Within LDA, Fe substituting for Co (site 2 of 2) in Co4Pt5Cu in P4/mmm (25% Fe) is found to have an electronic density of states near the Fermi level (within about 0.4 eV) of 1.115 states/eV per atom, a degree of spin polarisation around EF of -41.27 %, a cell spin magnetic moment of 9.957 μ_B and a largest local spin magnetic moment μ_spin of 2.784 μ_B.
Within BEEF-vdW, Co4LiZnGe2 in #123 (remark: doubtful: it includes the strain energy of another functional's geometry) is found to have a Co2ZnGe–Co2LiGe mixing energy (P4/mmm endmembers as reference) of -40.91 meV atom⁻¹.
MoWCo4Ni2 in Cmmm was studied in mBEEF, where its electronic density of states near the Fermi level (within about 0.4 eV) equals 1.005 states/eV per atom and its WCo2Ni–MoCo2Ni mixing energy (I4/mmm endmembers as reference) equals -0.305 meV atom⁻¹.
Within HSE06, the (001) surface of Y2Pt2In3 in C2/m (6.8 Å film) (remark: doubtful: it includes the strain energy of another functional's geometry) is found to have a surface energy of 1.06 J/m².
InSn3Se4 in #123 was studied in PBEsol (remark: without LO-TO splitting), where its highest phonon wavenumber at q = 0 (without LO–TO splitting) equals 129 cm-1.
Sc4CuTe in #11 was studied in PET-OMAD-S (machine-learned potential), where its E_form equals -0.48 eV atom⁻¹.
A (010) film of BaSi2 (about 8 Å thick, with Sr for the outermost Ba) was studied in SCAN+rVV10, where its E_vac − EF equals 3.90 eV.
A Se dopant on a Cl site (4-fold site) in MgH2OCl2 in #62 (6.25% Se substitution) was studied in v2-sregTM, where its cell spin magnetic moment equals 1.025 μ_B and its largest local spin magnetic moment μ_spin equals 0.517 μ_B.